Calculated properties

With DFT (r2SCAN), we obtain for PrLuO3 (praseodymium lutetium oxide) [Pnma] an electronic permittivity of 4.31, a lowest optical vibration at Γ of 69 cm⁻¹ and a highest vibration at Γ, with the longitudinal shift of 629 cm⁻¹.

Calculations on zircon-type PrVO4 with DFT (r2SCAN) yield an electronic permittivity of 3.89, a lowest optical vibration at Γ of 84 cm⁻¹ and a highest vibration at Γ, with the longitudinal shift of 951 cm⁻¹.